Crystal; Symmetry; Method; ΔHf [eV/atom]
orthorhombic Cu₃InS₆; Cmmm, No. 65; DFT (PBEsol); -0.10